{"compound": "CdCaBa₂C₄O₁₂", "space_group": "Pm, #6", "method": "DFT (PBEsol)", "volume [Å³ per atom]": 13.0}
{"compound": "MgIn2SnN4", "space_group": "I-42m", "method": "HSE12", "volume [Å³ per atom]": 14.6}